DFT results

Task: estimate the rev-vdW-DF2 result for CH3CC/Al3Sc(111) with mixed Al/Sc termination (remark: this method missed its lab check).
Answer: formation energy referenced to gas-phase CH4 and H2 3.38 eV

Task: estimate the LAK on r²SCAN geometries result for an In atom (bonded to 5 O at 2.05 to 2.20 Å) in low-density amorphous structure of InGaZnO4 at 4.75 grams per cubic centimetre (quenched sample no. 5, free of defects) (remark: such values missed their lab check, which had only other elements; a learned potential made the glass).
Answer: ¹¹⁵In NQCC (C_Q) 222 MHz